Calculated properties

Ru(0001) surface covered by disordered RuO₂ with 3.8 OH/nm² (Ru native-oxide model), reaction O-H* + Ru(tmm)(CO)3 → O-Ru(CO)3(tmm·H)* (Ru(tmm)(CO)3 = tricarbonyl(trimethylenemethane)ruthenium) at a full inhibitor layer of 3-hexyne (bound by hexyne → C6H10*; 0.6 per nm²), lateral cell area: 1.57 nm² by r²SCAN+rVV10 (remark: not checked against measurements; one patch of a glass that a learned potential made) => reaction energy (from the separated reactants to the adsorbed products) -1.55 eV
0.25 ML O(hcp)/Ru(0001) in the (2×2) phase, reaction MoCl5 → MoCl4* + Cl* at a full inhibitor layer of aniline (bound by aniline → C6H6N* + ½ H2; 4.0 per nm²), less one molecule per cell,, cell footprint 1.76 nm², gas pressure set to 10 Pa by transition-state theory on rev-vdW-DF2//r²SCAN+rVV10 (remark: not checked against measurements; with estimated vibrations) => Arrhenius activation energy of the reaction from the adsorbed state (400 °C) 0.80 eV, log10 of the rate constant of the reaction from the adsorbed state in s⁻¹ (400 °C) 7.2, log10 of the reverse rate constant in s⁻¹ (400 °C) 12.2, log10 of the forward rate per site in s⁻¹, ignoring the reverse reaction (400 °C) 4.1
a-Al₂O₃ slab with 7.2 surface OH per nm², MoCl5 adsorbed on a full inhibitor layer of benzoic acid (bound by PhCOOH + OH* → C7H5O2* + H2O; 4.5 per nm²), less one molecule per cell,, lateral cell area: 1.11 nm² by r²SCAN+rVV10 (remark: not checked against measurements; one patch of a glass that a learned potential made; the slab has a lower form) => molecular adsorption energy (negative if bound) -0.77 eV
Si-OH/Ge-H-terminated Si₀.₅Ge₀.₅(100), every dimer having OH on its Si and H on its Ge, on alternate sides of the row, reaction O-[C3H9Si]* + MoO2Cl2 → O-MoOCl2(O[C3H9Si])* at a full inhibitor layer of (dimethylamino)trimethylsilane (bound by SiMe3(NMe2) + H* → SiC3H9* + C2H7N; 3.3 per nm²), lateral cell area: 1.22 nm² by r²SCAN+rVV10 (remark: not checked against measurements; one random arrangement of the alloy) => reaction energy (from the separated reactants to the adsorbed products) 0.69 eV
amorphous MoO₃ with an OH density of 4.1 nm⁻², as a model of native Mo oxide, reaction O-[C4H12NSi]* + Hf(NMe2)4 → O-Hf(NMe2)3* + [C4H12NSi]NMe2 (Hf(NMe2)4 = tetrakis(dimethylamido)hafnium) at a full inhibitor layer of bis(dimethylamino)dimethylsilane (bound by SiMe2(NMe2)2 + H* → SiC4H12N* + C2H7N; 2.0 per nm²), less one molecule per cell,, lateral cell area: 1.46 nm² by rev-vdW-DF2//r²SCAN+rVV10 (remark: not checked against measurements; a structure isn't fully relaxed; from a constrained structure, not a true saddle; its electronic state is in doubt; may be too low, as electrons probably enter the slab's coarsely sampled conduction band; one patch of a glass that a learned potential made) => transition-state energy (relative to the separated reactants) 0.27 eV, activation barrier (from the adsorbed state) 1.88 eV
clean CoSi₂(111) whose top three atomic planes are Si, Co and Si, in that order, tetrakis(dimethylamido)hafnium adsorbed on a full inhibitor layer of butanethiol (bound by BuSH → C4H9S* + H*; 3.6 per nm²), lateral cell area: 1.10 nm² by transition-state theory on optB88-vdW//r²SCAN+rVV10 (remark: not checked against measurements; with estimated vibrations) => Arrhenius activation energy of molecular desorption (250 °C) 1.01 eV, log10 of the rate constant of molecular desorption in s⁻¹ (150 °C) 7.0, log10 of the rate constant of molecular desorption in s⁻¹ (250 °C) 9.4, log10 of the rate constant of molecular desorption in s⁻¹ (350 °C) 10.9
W(110) (clean surface), reaction MoCl5 → MoCl5* (between the inhibitors) at a full inhibitor layer of butanethiol (bound by BuSH → C4H9S* + ½ H2; 6.1 per nm²), less one molecule per cell,, lateral cell area: 1.48 nm² by rev-vdW-DF2//r²SCAN+rVV10 (remark: not checked against measurements; the inhibitors move aside, over an unknown barrier; the reference layer relaxed to a lower form) => reaction energy (from the separated reactants to the adsorbed products) -3.82 eV
hydroxylated m-HfO₂(-111) (2.3 terminal OH/nm², 2.3 bridging OH/nm²), reaction Ru(tmm)(CO)3 → Ru(tmm)(CO)2* + CO (Ru(tmm)(CO)3 = tricarbonyl(trimethylenemethane)ruthenium), lateral cell area: 1.31 nm² by optB88-vdW//r²SCAN+rVV10 (remark: not checked against measurements) => reaction energy (from the separated reactants to the adsorbed products) 0.22 eV, reaction energy (from the separated reactants to the separated products) 0.46 eV, desorption energy of the gaseous product 0.24 eV
Co(0001) (clean surface), reaction [C4H10O3P]* + Ru(tmm)(CO)3 → [C4H10O3P]Ru(tmm)(CO)2* + CO (Ru(tmm)(CO)3 = tricarbonyl(trimethylenemethane)ruthenium) at a full inhibitor layer of butylphosphonic acid (bound by BuPO3H2 → PC4H10O3* + ½ H2; 5.4 per nm²), less one molecule per cell,, cell footprint 1.47 nm², gas pressure set to 10 Pa by transition-state theory on rev-vdW-DF2//r²SCAN+rVV10 (remark: not checked against measurements; a spectator ligand has slipped on or left its metal; an unconfirmed saddle; other bonds change too; the top may be a constrained point on the way into the layer; with estimated vibrations) => log10 of the net rate per site in s⁻¹, ignoring competing reactions (150 °C) -37.1, log10 of the net rate per site in s⁻¹, ignoring competing reactions (250 °C) -30.3, log10 of the net rate per site in s⁻¹, ignoring competing reactions (350 °C) -25.6
amorphous WO3 with 4.1 OH per nm² (a model of tungsten's native oxide), carrying the product of O-H* + Ru(acac)3 → O-Ru(acac)2* + Hacac, reaction Ru(acac)2* + H2 → RuH(acac)* + Hacac, cell footprint 1.46 nm², gas pressure set to 10 Pa by transition-state theory on r²SCAN+rVV10 (remark: not checked against measurements; an approximate top, which may be no true saddle; an unconfirmed saddle; one patch of a glass that a learned potential made; the precursor's own reaction is doubtful; with estimated vibrations) => log10 of the net rate per site in s⁻¹, ignoring competing reactions (150 °C) -13.6, log10 of the net rate per site in s⁻¹, ignoring competing reactions (250 °C) -10.4, log10 of the net rate per site in s⁻¹, ignoring competing reactions (350 °C) -8.2, log10 of the net rate per site in s⁻¹, ignoring competing reactions (450 °C) -6.6
bare TiN(100) slab, reaction [C6H5N]H* + NiCp2 → [C6H5N]Ni(C5H5)* + CpH (NiCp2 = bis(cyclopentadienyl)nickel) at a full inhibitor layer of aniline (bound by aniline → C6H6N* + ½ H2; 4.5 per nm²), less one molecule per cell,, lateral cell area: 1.78 nm² by r²SCAN+rVV10 (remark: a spectator ligand has slipped on or left its metal) => Bader charge of the reacting N atom at the transition state -1.28 e, Bader charge of the reacting H atom at the transition state 0.30 e, Bader charge of the reacting Ni atom at the transition state 0.95 e, Bader charge of the reacting C atom at the transition state -0.24 e
β-Si3N4(0001) with 6.0 OH and 6.0 NH per nm², carrying the product of O-H* + Ru(acac)2(CO)2 → O-Ru(acac)(CO)2* + Hacac, reaction Ru(acac)(CO)2* + H2 → RuH(CO)2* + Hacac, cell footprint 1.50 nm², gas pressure set to 10 Pa by transition-state theory on HSE06-D3(BJ)//r²SCAN+rVV10 (remark: not checked against measurements; the precursor's own reaction is doubtful; the slab has a lower form) => Arrhenius activation energy of the reaction from the adsorbed state (250 °C) 0.71 eV, log10 of the rate constant of the reaction from the adsorbed state in s⁻¹ (250 °C) 5.9, log10 of the reverse rate constant in s⁻¹ (250 °C) 2.6, Arrhenius activation energy of desorption of the gaseous product (250 °C) 1.06 eV, log10 of the rate constant of desorption of the gaseous product in s⁻¹ (250 °C) 7.7, log10 of the reaction probability per collision (250 °C) -5.9